compound & symmetry & system & theory & remark & result \\
\hline
Zn2SiO4 & I-42m & (301) face, O (out of ZnO) termination above a half-occupied layer of O, Zn (out of ZnO) and Si & DFT-r2SCAN & - & ESS − EV (filled surface states) 0.70 eV; tensile surface stress τ averaged over in-plane directions -0.9 N/m \\
ZrGeO4 & I41/a & (110) face, O termination above O and ZrGe & DFT-r2SCAN & - & ESS − EV (filled surface states) 1.01 eV; tensile surface stress τ averaged over in-plane directions -0.4 N/m \\
Bi2TeO6 & Cmce & (001) face, a half-occupied layer of Bi2Te termination above O & DFT-r2SCAN & - & ESS − EV (filled surface states) 0.59 eV; tensile surface stress τ averaged over in-plane directions -1.0 N/m \\
Ca3As4 & Fdd2 & (130) face, 2 As termination above 3 Ca & r2SCAN+rVV10 & - & ESS − EV (filled surface states) 0.31 eV; tensile surface stress τ averaged over in-plane directions 0.8 N/m \\
MoCa3O6 & R-3 & (21-34) face, Ca termination above CaO3 & DFT-r2SCAN & - & ESS − EV (filled surface states) 1.03 eV; tensile surface stress τ averaged over in-plane directions 0.1 N/m \\
orthorhombic Mo3In2O12 & - & (100) face, O termination above O and MoO & DFT-r2SCAN & - & ESS − EV (filled surface states) 0.39 eV; tensile surface stress τ averaged over in-plane directions 0.6 N/m \\
BaFe2P4O14 & P-1 & (100) face, O termination above a half-occupied layer of Ba and P & r2SCAN+U & - & ESS − EV (filled surface states) 0.78 eV; tensile surface stress τ averaged over in-plane directions 0.2 N/m \\
Y4N2Te2Se & C2/m & (001) face, Te termination above Y & DFT-r2SCAN & - & ESS − EV (filled surface states) 0.30 eV; tensile surface stress τ averaged over in-plane directions -1.0 N/m \\
10H-ZnS & P63mc & (21-30) surface, ending in ZnS (out of Zn3S3) over half a plane of Zn4S4, Zn2S2 (out of Zn3S3) and Zn3S3 & DFT-r2SCAN & - & ESS − EV (filled surface states) 0.72 eV; energy of the lowest unoccupied surface state below the CBM 0.31 eV; tensile surface stress τ averaged over in-plane directions 0.1 N/m \\
KCdCl3 & Pnma & (001) surface, ending in Cl over Cd & r2SCAN+rVV10 & - & ESS − EV (filled surface states) 0.45 eV; tensile surface stress τ averaged over in-plane directions 0.0 N/m \\
Ba5P4 & Cmce & (100) face, P termination above 2 Ba & r2SCAN+rVV10 & - & ESS − EV (filled surface states) 0.16 eV; tensile surface stress τ averaged over in-plane directions 0.1 N/m \\
CaRbBr3 & Pnma & (001) face, 2 Br termination above Br & r2SCAN+rVV10 & - & ESS − EV (filled surface states) 0.37 eV; tensile surface stress τ averaged over in-plane directions 0.1 N/m \\
orthorhombic perovskite AlScO3 & - & (121) face, O termination above 2 O, O and O & DFT-r2SCAN & - & ESS − EV (filled surface states) 0.79 eV; energy of the lowest unoccupied surface state below the CBM 0.10 eV; tensile surface stress τ averaged over in-plane directions 2.3 N/m \\
BiNdSr2O6 & P21/c & (11-3) face, 3 O termination above O & DFT-r2SCAN & 4f levels left out & ESS − EV (filled surface states) 0.56 eV; energy of the lowest unoccupied surface state below the CBM 0.34 eV; tensile surface stress τ averaged over in-plane directions 0.4 N/m \\
SrTiP2O8 & C2/c & (311) face, a half-occupied layer of O termination above a half-occupied layer of O and O & DFT-r2SCAN & - & ESS − EV (filled surface states) 0.70 eV; tensile surface stress τ averaged over in-plane directions 1.0 N/m \\
Bi2Ba6Te3O18 & Immm & (001) face, 2 O termination above BiTeO2 & DFT-r2SCAN & - & ESS − EV (filled surface states) 0.24 eV; energy of the lowest unoccupied surface state below the CBM 0.34 eV; tensile surface stress τ averaged over in-plane directions 0.2 N/m \\
Cs3HSe2O8 & P21/m & (001) face, O termination above Cs & DFT-r2SCAN & - & ESS − EV (filled surface states) 0.13 eV; tensile surface stress τ averaged over in-plane directions 0.3 N/m \\
Sc2WO6 & P42/mnm & (110) surface, ending in O over 2 O & DFT-r2SCAN & - & ESS − EV (filled surface states) 0.41 eV; energy of the lowest unoccupied surface state below the CBM 0.21 eV; tensile surface stress τ averaged over in-plane directions 0.4 N/m \\
wolframite-type MoNiO4 & - & (001) face, O termination above O & r2SCAN+U & - & ESS − EV (filled surface states) 0.12 eV; tensile surface stress τ averaged over in-plane directions -0.6 N/m \\
CdAg2SiTe2Se2 & C2 & (001) face, a half-occupied layer of Cd termination above Te & r2SCAN+rVV10 & - & ESS − EV (filled surface states) 0.11 eV; tensile surface stress τ averaged over in-plane directions 0.2 N/m \\
VO2 & Pca21 & (010) face, O termination above V, O and O & r2SCAN+U & - & ESS − EV (filled surface states) 0.27 eV; tensile surface stress τ averaged over in-plane directions -3.4 N/m \\
Zr3(AsO4)4(O2)2 & P-1 & (010) surface, ending in O over O and O & DFT-r2SCAN & - & ESS − EV (filled surface states) 0.77 eV; tensile surface stress τ averaged over in-plane directions 0.5 N/m \\
CsHSi2O5 & Pnma & (010) surface, ending in half a plane of O over half a plane of H, half a plane of O, Si, CsO, Si, 2 O, H, 2 O and Si & DFT-r2SCAN & - & ESS − EV (filled surface states) 1.20 eV; tensile surface stress τ averaged over in-plane directions -0.1 N/m \\
Mg3CaSiN4 & I41/a & (110) face, Ca termination above Ca and N & DFT-r2SCAN & - & ESS − EV (filled surface states) 0.63 eV; energy of the lowest unoccupied surface state below the CBM 1.50 eV; tensile surface stress τ averaged over in-plane directions -0.6 N/m \\